Computed values

DFT (PBEsol) run on FeTi2P2Cl2 (space group Cm, monoclinic) (remark: doubtful: the average over energy may be far from the value at the Fermi level itself, and can even change the other way) finished: density of states within about 0.2 eV of the Fermi level = 0.699 states/eV per atom
optB88-vdW run on WSSe (space group P-3m1, trigonal), [11-20] axis strained uniaxially by -1.5% finished: energy relative to the unstrained cell = 2.815 meV/atom, uniaxial stress, positive in tension = -3.118 GPa
DFT (PBEsol) run on FeNiSbBr (space group P3m1, trigonal), cell parameters taken from FeNiAsBr finished: mean distance to the nearest neighbour = 2.498 Å, mean distance from the Sb site to its 6 nearest neighbours = 2.503 Å
WC run on NiPdGe (space group P4/nmm, tetragonal) (remark: doubtful) finished: density of states within about 0.2 eV of the Fermi level = 0.155 states/eV per atom